Calculated properties

compound & system & functional & A(⁷Li) principal value (smallest in magnitude) [MHz] & ⁷Li principal hyperfine coupling constant of intermediate magnitude [MHz] & ⁷Li principal hyperfine coupling constant of largest magnitude [MHz] \\
\hline
GaN & Cd$_{\mathrm{Ga}}$–Li$_{\mathrm{i}}$ complex, charge +1, spin 1/2, about Cs symmetry, nucleus: Li with 3 N at 1.97 Å, 5 Ga at 2.34 to 2.41 Å and 1 Cd at 2.40 Å, part of the defect, 3.95 Å from the atom with the most spin & HSE06 & 0.28 & -0.32 & -0.74 \\